- aminated monoclinic HfO2(001), with 3.8 bridging NH2 and 3.8 bridging OH per nm², reaction N-H* + HfCl4 → N-HfCl3* + HCl, 1.06 nm² cell: rev-vdW-DF2//r²SCAN+rVV10 (remark: not checked against measurements; the slab has a lower form) reaction energy to the adsorbed products, relative to the separated reactants -0.99 eV, reaction energy between isolated reactants and isolated products -0.65 eV, byproduct desorption energy, E_des 0.34 eV
- bare tungsten(110), tris(methylcyclopentadienyl)yttrium adsorbed on a full inhibitor layer of (dimethylamino)trimethylsilane (bound by SiMe3(NMe2) → SiC5H14N* + ½ H2; 2.0 per nm²), less one molecule per cell,, 1.48 nm² cell: r²SCAN+rVV10 shortest distance from the molecule's C to the surface's W 2.16 Å, precursor Y height above the top non-hydrogen atom of the undisturbed layer -0.4 Å, net Bader charge on the adsorbed molecule -1.10 e
- a-SiO2 surface covered with fluorine at 4.1 atoms/nm², reaction F* + Hf(MeCp)2Me(OMe) → Me* + Hf(MeCp)2F(OMe) (Hf(MeCp)2Me(OMe) = methoxo(methyl)bis(methylcyclopentadienyl)hafnium), 1.45 nm² cell: r²SCAN+rVV10 (remark: one patch of a glass that a learned potential made; the slab has a lower form) net Bader charge of the reacting Si atom at the TS 3.30 e, net Bader charge of the reacting F atom at the TS -0.89 e, net Bader charge of the reacting Hf atom at the TS 2.31 e, net Bader charge of the reacting C atom at the TS -0.60 e
- TiN (100), bare, H2O adsorbed on a full inhibitor layer of trimethoxy(propyl)silane (bound by Si(nPr)(OMe)3 → SiC5H13O2* + CH3O*; 1.7 per nm²), 1.78 nm² cell: r²SCAN+rVV10 (remark: this method missed its lab check on layers' densities and losses) molecular adsorption energy (negative if bound) -0.68 eV
- bare copper(111), reaction Hf(NMe2)4 → C8H23HfN4* + H* (by C-H scission; Hf(NMe2)4 = tetrakis(dimethylamido)hafnium) at a full inhibitor layer of 1,3-diisopropylimidazol-2-ylidene (bound by IiPr → IiPr*; 1.3 per nm²), 1.48 nm² cell: r²SCAN+rVV10 C–H distance between the reacting atoms in the transition state 2.03 Å, H–Cu distance between the reacting atoms in the transition state 1.73 Å, C–Cu distance between the reacting atoms in the transition state 2.83 Å
- bare ruthenium(0001), tricarbonyl(trimethylenemethane)ruthenium adsorbed on a full inhibitor layer of acetone (bound by acetone → C3H5O* + ½ H2; 4.4 per nm²), less one molecule per cell,, 1.57 nm² cell, gas at 10 Pa: transition-state theory on rev-vdW-DF2//r²SCAN+rVV10 (remark: not checked against measurements; it binds more strongly between the inhibitors; with estimated vibrations) log10(equilibrium coverage) of the molecularly adsorbed species at 250 °C, as a fraction of sites and with reactions neglected -8.2